Q: What does r²SCAN give for Bi substituting for As in Sr2CaNAs in Imma (1 in 8)?
A: The theoretical largest E_g near the Fermi energy is 0.695 eV and the theoretical energy gap between occupied and unoccupied states is 0.695 eV.

Q: What does HSE06 give for a (110) slab of IrRh3 in Pmmm, no. 47 (6.6 Å film)?
A: The work function is 5.04 eV.